Calculations on Ca at the In position (Ca_In) in bixbyite In2O3 in #206 (charge +1, spin 1, on the In site with 6 O at a mean 2.18 Å, about Ci symmetry, nucleus: Ca with 6 O at 2.28 to 2.37 Å, part of the defect, 2.37 Å from the atom with the most spin) with DD-PBE0 on HSE06 geometries (remark: a lower, rearranged state exists) yield a CQ(⁴³Ca) of -4.72 MHz and a spin density integrated over the atom's Voronoi cell of -0.006 electrons.